First-principles data

## TbPtSn (P-62m)
PBE results
remark: 4f moments left out
net moment: 0.0 μB per atom

## KCu6As3 (Cm)
PBEsol, fully quasi-harmonic results
mean linear thermal expansion at 300 K in the full quasi-harmonic approximation by PBEsol: 25.1 10⁻⁶/K

## Co2IrAs3S3 (P21)
HSE06 results
theoretical least direct gap: 1.82 eV

## Rb2CoCrS4 (C2)
r2SCAN results
energy of formation: -1.0 eV per atom

## Ti2FeNi2Sn2 (I-42d)
PBE results
largest atomic moment: 1.70 μB
magnetisation: 0.00 T
size of the spin polarisation at Fermi level: 0.0 %
lead of parallel spins over the best other order: -18 meV per magnetic atom

## K3Mg2Ti2F13 (I4/mmm)
r2SCAN+U results
density: 3.33 g/cm³
energy above competing phases: 35 meV/atom

## elpasolite Cs2NaMoCl6
r2SCAN+rVV10 results
energy of formation: -2.0 eV per atom

## Ti2CO2 (R-3m)
r2SCAN+rVV10 results
energy of formation: -2.3 eV per atom

## NaBe2N2 (I4/mcm)
r2SCAN results
net moment: 0.2 μB per atom

## LaAu2Bi (P63/mmc)
r2SCAN results
shear modulus: 16 GPa
Young's modulus: 45 GPa

## TiVMn (Imma)
r2SCAN results
density: 5.91 g/cm³
cohesive energy: 4.33 eV/atom
states at Fermi level: 0.412 per eV per atom

## CsSrCl3 (Imma)
PBE results
volume: 37 Å³ per atom